Calculated properties

CHCHCHC(a) → C2H2(a) + CHC(a), RhAl(110), Al/Rh termination by r2SCAN+rVV10//rev-vdW-DF2 (remark: the same calculation in rev-vdW-DF2 missed its lab check; a much lower path may exist) => activation barrier relative to the adsorbed reactant 1.34 eV
atomic O adsorbed on Rh(111) precovered with 4.0 CHC per nm², 1.01 nm² cell by rev-vdW-DF2 (remark: the surface itself rearranges) => net QTAIM charge on the adsorbate -0.74 e, adsorbate-induced work function change 0.13 eV, highest adsorbate normal-mode frequency (harmonic approximation) 492 cm-1
PdAl (P2_13), off-center C on the Pd site by RPBE (remark: not checked against measurements) => formation energy above that of the most favorable C site, at the Pd-rich extreme where the formation energy of a native defect falls to zero 1.80 eV, formation energy above that of the most favorable C site, at the Al-rich extreme where the formation energy of a native defect falls to zero 0.35 eV, E_f − E_f,min for C sites at mid-range chemical potentials 1.08 eV
gas-phase dissociative ionization e⁻ + SnH3Ph → SnH2Ph⁺ + H + 2 e⁻ by B2GP-PLYP-D3(BJ)//ωB97X-D3(BJ) (remark: not checked against measurements) => thermochemical threshold Eth(0 K) 9.77 eV